DFT results

[r²SCAN] reduced-density amorphous InGaZnO4 (ρ = 5.24 g cm⁻³), O atom (bonded to 2 In, 1 Ga and 1 Zn; 2.76 Å from the defect) at interstitial H (charge +1; as a hydroxyl; nearest metals In at 2.4 Å, In at 2.6 Å, Ga at 2.9 Å, Ga at 3.0 Å and Zn at 3.2 Å) (remark: such values missed their lab check; a learned potential made the glass): quadrupole coupling C_Q of ¹⁷O = -3.94 MHz, field-gradient asymmetry η = 0.64